Calculated properties

Calculations on a pair made of a Zr-on-Hf substitution and the O self-interstitial in HfO2 in Pca21, no. 29 (charge -1, spin 1/2, about C1 symmetry, nucleus: Hf with 8 O at 2.06 to 2.48 Å, 2.1 Å from the atom with the most spin) with DD-PBE0 on HSE06 geometries (remark: this charge is never the stable one; the electron may be partly the host's own; the isotropic part lacks core polarization) yield an A_iso(¹⁷⁷Hf) of -24.2 MHz and a ¹⁷⁷Hf anisotropic hyperfine parameter b (A∥ = a + 2b) of 0.91 MHz.